First-principles data

| compound | symmetry | system | method | remark | electron affinity [eV] |
|---|---|---|---|---|---|
| ZnLiNaO2(100) | C2/m | 15.8 Å slab | r2SCAN+D3(BJ) | - | 1.8 |
| AlPS4 | C2/m | nanosheet, thickness of 2 layers | r2SCAN+D3(BJ) | - | 4.0 |
| CsI4 | P21/c | (001) surface, 10.2 Å film | HSE06 | - | 3.4 |
| SnRbCl2I(001) | P2_1/m | 8.2 Å slab | LDA | - | 3.2 |
| NiRbBr3(10-10) | P6_3/mmc | 12.5 Å slab | HISS | not the ground state | 2.5 |
| AgPbAsS3 | P21/c | (001) surface, 7.2 Å film | vdW-DF-C09 | - | 3.7 |
| CdLiBO3(001) | P-1 | 11.0 Å slab | HISS+SOC | - | 2.3 |
| AuNaO2(100) | Cmcm | 3.6 Å slab | GGA-PBEsol | - | 3.2 |
| half-Heusler TiNiGe | F-43m | (110) surface, 11.9 Å film | r2SCAN+rVV10 | - | 4.1 |
| InCd2NaS4(100) | I-42m | 15.1 Å slab | LDA | - | 4.7 |
| NaKC2(010) | Pnma | 13.6 Å slab | r2SCAN+D3(BJ)-ATM | - | 0.8 |
| Ga3InP2As2(010) | Cm | 8.0 Å slab | r²SCAN | - | 3.9 |